Calculated properties

Calculations on Rb4OI (space group Cmcm) with r2SCAN+rVV10 yield an ionisation energy of a free-standing layer of 2.60 eV, a vacuum potential step across an isolated monolayer of 0.00 eV, a theoretical band gap shift of the free-standing single layer relative to the bulk of 0.00 eV and an isolated-layer net areal moment density m/A of 0 μB per nm².